First-principles data

PBEsol gives TiHfNbIr [F-43m, #216] an intrinsic resistivity at 300 K of 19.0 μΩ cm.